Calculated properties

amorphous In-Ga-Zn-O (In:Ga:Zn = 2:3:1), hydroxyl's H at an O vacancy holding two H (charge +2) by HSE06 on r2SCAN geometries (remark: such values missed their lab check, which had only other elements; a learned potential made the glass; some sites include a lasting rearrangement of the glass) → magnitude of the ²H NQCC C_Q, 8-site average 0.265 MHz, lowest absolute value of C_Q(²H) across 8 sites 0.217 MHz, max abs(C_Q) for ²H over 8 sites 0.290 MHz, standard deviation (1σ) of the magnitude of the ²H quadrupolar coupling constant C_Q over 8 sites 0.026 MHz